{"formula": "Rb2Pd4U6Se17", "sg": "P4/mnc", "xc": "r2SCAN+rVV10", "magnetic moment [Bohr magnetons per atom]": 0.4}
{"formula": "Li3NpAs2", "sg": "P-3m1", "xc": "r2SCAN", "magnetic moment [Bohr magnetons per atom]": 0.7}
{"formula": "Hf2MnCo5B2", "sg": "P4/mbm", "xc": "r2SCAN", "magnetic moment [Bohr magnetons per atom]": 0.5}
{"formula": "Sb2(PO4)3", "sg": "R-3", "xc": "r2SCAN", "magnetic moment [Bohr magnetons per atom]": 0.1}
{"formula": "TiMn2GaC2", "sg": "P63/mmc", "xc": "r2SCAN", "magnetic moment [Bohr magnetons per atom]": 0.0}
{"formula": "Ba3ZnMo2O9", "sg": "C2", "xc": "r2SCAN+U", "magnetic moment [Bohr magnetons per atom]": 0.0}
{"formula": "C7H17EuO11", "sg": "P-1", "xc": "r2SCAN+rVV10", "magnetic moment [Bohr magnetons per atom]": 0.2}
{"formula": "murdochite-type Ni6MnO8", "sg": "Fm-3m", "xc": "r2SCAN+U", "magnetic moment [Bohr magnetons per atom]": 0.2}
{"formula": "LaCu7O12", "sg": "Im-3", "xc": "r2SCAN", "magnetic moment [Bohr magnetons per atom]": 0.0}
{"formula": "Co2Ru2Ir5", "sg": "P-1", "xc": "r2SCAN", "magnetic moment [Bohr magnetons per atom]": 0.0}
{"formula": "Sr2UVS6", "sg": "P-1", "xc": "r2SCAN", "magnetic moment [Bohr magnetons per atom]": 0.3}
{"formula": "Ti3VGe2C2", "sg": "P3m1", "xc": "r2SCAN", "magnetic moment [Bohr magnetons per atom]": 0.1}
{"formula": "EuAu2(SO4)4", "sg": "C2/m", "xc": "r2SCAN", "magnetic moment [Bohr magnetons per atom]": 0.3}
{"formula": "RbK2ZnF6", "sg": "P21/c", "xc": "r2SCAN", "magnetic moment [Bohr magnetons per atom]": 0.1}
{"formula": "K2NaV3F12", "sg": "R-3", "xc": "r2SCAN+U", "magnetic moment [Bohr magnetons per atom]": 0.3}
{"formula": "TiVO4", "sg": "Pm", "xc": "r2SCAN+U", "magnetic moment [Bohr magnetons per atom]": 0.2}